Computed values

Task: estimate the r²SCAN result for orthorhombic Ca₆Ir₂Ag (Immm).
Answer: absorption of a small sphere in water (400 to 700 nm) 28 μm²/μm³ and absorption of a small sphere in water (700 to 1350 nm) 6.8 μm²/μm³